Task: estimate the LDA result for cubic BaTiO3 in Pm-3m (-3.6% uniaxial strain along [110]).
Answer: computed minimum direct band gap 1.534 eV
In experiments on unstrained BaTiO3 (Pm-3m), the band gap is 3.41 eV (thermal gap from high-temperature equilibrium conductivity (above 600 C), conductivity minimum vs PO2).

Task: estimate the HSE result for rhombohedral ordered Ba$_{0.5}$Sr$_{0.5}$ZrO$_{3}$ in No. 160.
Answer: computed minimum direct band gap 4.892 eV

Task: estimate the PBE0@PBE result for orthorhombic Ba$_{3}$ZrSn$_{2}$O$_{9}$ in No. 65 (-2.25% biaxial strain in the (001) plane).
Answer: computed minimum direct band gap 4.893 eV

Task: estimate the r2SCAN0 result for Na6SiWO8 in P2 (+1% biaxial strain in the (100) plane).
Answer: computed minimum direct band gap 5.571 eV

Task: estimate the SCAN result for CaZn2P2 in P-3m1 (+1% biaxial strain in the (0001) plane).
Answer: computed minimum direct band gap 1.252 eV

Q: What does r²SCAN give for monoclinic ordered Sn$_{0.25}$Ge$_{0.75}$Te in No. 12 (-1.2% uniaxial strain along [100]) (remark: doubtful: the gap is so narrow that the bands may be crossed or inverted)?
A: The computed minimum direct band gap is 0.172 eV.

Q: What does r2SCAN+D3(BJ) give for tetragonal TeI$_{2}$ in No. 136 (at 0.5 GPa)?
A: The computed minimum direct band gap is 1.022 eV.

Task: estimate the GFN1-xTB (tight binding) result for SiGe7 in I-42m (remark: doubtful: the gap is so narrow that the bands may be crossed or inverted).
Answer: computed minimum direct band gap 0.133 eV

Task: estimate the B3LYP result for In2GaAlAs4 in P-42m.
Answer: computed minimum direct band gap 1.173 eV

Task: estimate the r2SCAN0 result for tetragonal Pb$_{2}$SnTiO$_{6}$ in No. 87.
Answer: computed minimum direct band gap 4.689 eV

Task: estimate the GW (G0W0 from PBE) result for AgCu3OS in R3m.
Answer: computed minimum direct band gap 1.788 eV

Task: estimate the LAK result for rhombohedral AlB$_{5}$N$_{6}$ in No. 155.
Answer: computed minimum direct band gap 4.543 eV

Q: What does GGA-PBEsol give for trigonal Al$_{3}$P$_{2}$As in No. 156 (+6.75% shear strain between [1-100] and [11-20])?
A: The computed minimum direct band gap is 1.981 eV.

Q: What does HSE06@PBE give for WO3 in Cmcm (-2% uniaxial strain along [100])?
A: The computed minimum direct band gap is 3.117 eV.
When unstrained WO3 (P21/c) is measured, the smallest direct gap is 3.5 eV (direct optical gap, photoelectrochemical).

Q: What does GW (G0W0 from PBEsol) give for trigonal ordered MoS$_{1.5}$Te$_{0.5}$ in No. 156?
A: The computed minimum direct band gap is 1.378 eV.

Task: estimate the LDA result for Sc4InN5 in C2/m (-1.6% uniaxial strain along [001]).
Answer: computed minimum direct band gap 1.233 eV